Calculated properties

[r2SCAN meta-GGA] LaC₆ (space group P6/mmm): ρ_calc = 4.45 g/cc, signed distance to the hull of all other phases (positive above) = -1 meV per atom, atomisation energy per atom = 7.23 eV per atom, N(EF) = 0.23 per eV per atom
[r2SCAN meta-GGA] MgGa₂GeN₄ (space group I4̄2m): ρ_calc = 5.27 g/cc, signed distance to the hull of all other phases (positive above) = 24 meV per atom, atomisation energy per atom = 4.47 eV per atom